Computed values

Formula & Space group & System & Theory & Remark & Result \\
\hline
PdSi & Pnma, #62 & free-standing (100) slab, 0.84 nm thick,, 12 atomic layers, both faces Si-terminated and cut 0.97 Å above the next Pd layer, 300 K, current along [001] & PBEsol + non-self-consistent spin-orbit coupling on rescaled r²SCAN geometries & not checked against measurements & ballistic conductance per width G/W at -0.2 eV relative to the Fermi level 3.62 G₀/nm; ballistic conductance per width G/W at -0.1 eV relative to the Fermi level 3.23 G₀/nm; ballistic conductance per width G/W at +0.1 eV relative to the Fermi level 3.47 G₀/nm; ballistic conductance per width G/W at +0.2 eV relative to the Fermi level 4.25 G₀/nm \\
Pt & Fm-3m & free-standing 0.68 nm thick (111) film, 3 atomic layers, with 7.5 Cl atoms/nm² adsorbed in an ordered layer on the top face, 300 K, current along [10-1] & PBEsol + non-self-consistent spin-orbit coupling & not checked against measurements; the adsorbed atoms are so close that they probably repel and overlap & Sharvin conductance per unit width 11.0 G₀/nm; ballistic conductance normalised to cross-sectional area 1.25 ×10¹⁵ S/m²; ballistic conductance per unit area relative to bulk 0.710; fraction of bulk conductivity at the same constant scattering time 0.593; ballistic conductance normalized to the clean-film value in the same crystallographic direction 0.782 \\
NbAs & I41md, #109 & free-standing (112) slab, 0.68 nm thick,, 6 atomic layers, unlike faces with the top one Nb-terminated, with 3.2 H atoms/nm² adsorbed in an ordered layer on the top face, 300 K, current along [1-10] & PBEsol on rescaled r²SCAN geometries & not checked against measurements; functionals differ widely on its moments & ballistic conductance per width G/W at -0.2 eV relative to the Fermi level 1.67 G₀/nm; ballistic conductance per width G/W at -0.1 eV relative to the Fermi level 2.60 G₀/nm; ballistic conductance per width G/W at +0.1 eV relative to the Fermi level 3.54 G₀/nm; ballistic conductance per width G/W at +0.2 eV relative to the Fermi level 2.69 G₀/nm \\
Ru2Si & Pnma & free-standing 0.2 nm thick (010) film, 1 atomic layer, 300 K, current along [001] & RPBE on rescaled r²SCAN geometries & not checked against measurements & ballistic conductance per width G/W at -0.2 eV relative to the Fermi level 2.49 G₀/nm; ballistic conductance per width G/W at -0.1 eV relative to the Fermi level 1.83 G₀/nm; ballistic conductance per width G/W at +0.1 eV relative to the Fermi level 0.803 G₀/nm; ballistic conductance per width G/W at +0.2 eV relative to the Fermi level 1.13 G₀/nm \\
Ta2Si & I4/mcm & free-standing 0.41 nm thick (100) film, 4 atomic layers, both faces Si-terminated, 300 K, current along [010] & PBEsol + non-self-consistent spin-orbit coupling on rescaled r²SCAN geometries & not checked against measurements & Sharvin conductance per unit width 3.02 G₀/nm; ballistic conductance normalised to cross-sectional area 0.572 ×10¹⁵ S/m²; ballistic conductance per unit area relative to bulk 2.22; fraction of bulk conductivity at the same constant scattering time 1.89 \\
MoP & P-6m2, #187 & free-standing (11-20) slab, 0.65 nm thick,, 4 atomic layers, with 5.6 F atoms/nm² adsorbed in an ordered layer on the top face, 300 K, current along [0001] & r²SCAN & not checked against measurements; very sensitive to the Fermi level & Sharvin conductance per unit width 5.77 G₀/nm; ballistic conductance normalised to cross-sectional area 0.690 ×10¹⁵ S/m²; ballistic conductance per unit area relative to bulk 0.940; fraction of bulk conductivity at the same constant scattering time 0.612; ballistic conductance normalized to the clean-film value in the same crystallographic direction 1.24 \\
Cu3Al & Pmmn, #59 & free-standing (100) slab, 0.84 nm thick,, with the a axis shorter than b, 4 atomic layers, 300 K, current along [010] & PBEsol on rescaled r²SCAN geometries & not checked against measurements & ballistic conductance per width G/W at -0.2 eV relative to the Fermi level 10.7 G₀/nm; ballistic conductance per width G/W at -0.1 eV relative to the Fermi level 10.1 G₀/nm; ballistic conductance per width G/W at +0.1 eV relative to the Fermi level 10.4 G₀/nm; ballistic conductance per width G/W at +0.2 eV relative to the Fermi level 10.6 G₀/nm \\
NiSi & Pnma, #62 & free-standing (001) slab, 1.11 nm thick,, 16 atomic layers, both faces Si-terminated and cut 0.59 Å above the next Ni layer, with 5.9 O atoms/nm² adsorbed in an ordered layer on the top face, 300 K, current along [010] & PBEsol on rescaled r²SCAN geometries & not checked against measurements & ballistic conductance per width G/W at -0.2 eV relative to the Fermi level 6.17 G₀/nm; ballistic conductance per width G/W at -0.1 eV relative to the Fermi level 5.78 G₀/nm; ballistic conductance per width G/W at +0.1 eV relative to the Fermi level 6.09 G₀/nm; ballistic conductance per width G/W at +0.2 eV relative to the Fermi level 5.85 G₀/nm \\
Al3Sc & Pm-3m, #221 & free-standing (110) slab, 1.3 nm thick,, 9 atomic layers, both faces Al-terminated, with 4.2 O atoms/nm² adsorbed in an ordered layer on the top face, 300 K, current along [001] & PBEsol on rescaled r²SCAN geometries & not checked against measurements & ballistic conductance per width G/W at -0.2 eV relative to the Fermi level 8.50 G₀/nm; ballistic conductance per width G/W at -0.1 eV relative to the Fermi level 8.55 G₀/nm; ballistic conductance per width G/W at +0.1 eV relative to the Fermi level 6.76 G₀/nm; ballistic conductance per width G/W at +0.2 eV relative to the Fermi level 6.81 G₀/nm \\
HfSi2 & Cmcm, #63 & free-standing (010) slab, 1.7 nm thick,, 11 atomic layers, both faces Si-terminated and cut 2.10 Å above the next Hf layer, 300 K, current along [100] & PBEsol on rescaled r²SCAN geometries & not checked against measurements & ballistic conductance per width G/W at -0.2 eV relative to the Fermi level 13.0 G₀/nm; ballistic conductance per width G/W at -0.1 eV relative to the Fermi level 12.6 G₀/nm; ballistic conductance per width G/W at +0.1 eV relative to the Fermi level 11.5 G₀/nm; ballistic conductance per width G/W at +0.2 eV relative to the Fermi level 11.3 G₀/nm \\
CuAl2 & I4/mcm, #140 & free-standing (101) slab, 0.75 nm thick,, 12 atomic layers, both faces Al-terminated and cut 0.34 Å above the next Cu layer, with 4.3 O atoms/nm² adsorbed in an ordered layer on the top face, 300 K, current along [010] & r²SCAN & not checked against measurements & ballistic conductance per width G/W at -0.2 eV relative to the Fermi level 4.74 G₀/nm; ballistic conductance per width G/W at -0.1 eV relative to the Fermi level 4.23 G₀/nm; ballistic conductance per width G/W at +0.1 eV relative to the Fermi level 4.56 G₀/nm; ballistic conductance per width G/W at +0.2 eV relative to the Fermi level 5.22 G₀/nm \\
OsAl & Pm-3m, #221 & free-standing (110) slab, 1.48 nm thick,, 7 atomic layers, 300 K, current along [1-10] & PBEsol on rescaled r²SCAN geometries & not checked against measurements & Sharvin conductance per unit width 18.2 G₀/nm; ballistic conductance normalised to cross-sectional area 0.949 ×10¹⁵ S/m²; ballistic conductance per unit area relative to bulk 0.692; fraction of bulk conductivity at the same constant scattering time 0.506 \\
ZrN & Fm-3m, #225 & free-standing (110) slab, 1.13 nm thick,, 7 atomic layers, 300 K, current along [1-10] & PBEsol on rescaled r²SCAN geometries & not checked against measurements & ballistic conductance per width G/W at -0.2 eV relative to the Fermi level 10.2 G₀/nm; ballistic conductance per width G/W at -0.1 eV relative to the Fermi level 11.1 G₀/nm; ballistic conductance per width G/W at +0.1 eV relative to the Fermi level 12.2 G₀/nm; ballistic conductance per width G/W at +0.2 eV relative to the Fermi level 12.1 G₀/nm \\
W2N & I41/amd & free-standing 0.39 nm thick (001) film, 6 atomic layers, both faces W-terminated and cut 0.14 Å above the next N layer, 300 K, current along the more conductive in-plane <100> axis & PBEsol + non-self-consistent spin-orbit coupling on rescaled r²SCAN geometries & not checked against measurements & ballistic conductance per width G/W at -0.2 eV relative to the Fermi level 3.44 G₀/nm; ballistic conductance per width G/W at -0.1 eV relative to the Fermi level 3.39 G₀/nm; ballistic conductance per width G/W at +0.1 eV relative to the Fermi level 5.45 G₀/nm; ballistic conductance per width G/W at +0.2 eV relative to the Fermi level 5.81 G₀/nm \\
W & Im-3m, #229 & free-standing (110) slab, 1.12 nm thick,, 5 atomic layers, with 7 H atoms/nm² adsorbed in an ordered layer on the top face, 300 K, current along [001] & RPBE on rescaled r²SCAN geometries & not checked against measurements & ballistic conductance per width G/W at -0.2 eV relative to the Fermi level 12.9 G₀/nm; ballistic conductance per width G/W at -0.1 eV relative to the Fermi level 14.2 G₀/nm; ballistic conductance per width G/W at +0.1 eV relative to the Fermi level 16.0 G₀/nm; ballistic conductance per width G/W at +0.2 eV relative to the Fermi level 16.6 G₀/nm \\
TaAs & I41md, #109 & free-standing (001) slab, 1.17 nm thick,, 8 atomic layers, unlike faces with the top one Ta-terminated, with 8.4 O atoms/nm² adsorbed in an ordered layer on the top face, 300 K, current along the more conductive in-plane <100> axis & RPBE on rescaled r²SCAN geometries & not checked against measurements & ballistic conductance per width G/W at -0.2 eV relative to the Fermi level 6.45 G₀/nm; ballistic conductance per width G/W at -0.1 eV relative to the Fermi level 5.48 G₀/nm; ballistic conductance per width G/W at +0.1 eV relative to the Fermi level 3.78 G₀/nm; ballistic conductance per width G/W at +0.2 eV relative to the Fermi level 3.58 G₀/nm \\